Simulation summary

At the DFT-LDA level, substitutional Cl on the S site in CNb2S2 (No. 166) (1-in-14 replacement) shows a density of states within about 0.4 eV of the Fermi level of 0.307 states/eV per atom.
At the GGA-PBEsol level, a (100)-oriented Al2Ba3Si2 surface (No. 71) (8.5 Å thick film) shows a mean distance to the nearest neighbour of 2.861 Å, a distance between the film's outermost nuclei of 7.234 Å and a shortest distance between two atoms of 2.418 Å.